Calculated properties

## Co1 Ni5 Pt2 (space group I4/mmm), -1.5% [001] uniaxial strain
EAM (force field) results
mean atomic volume: 11.6 Å³/atom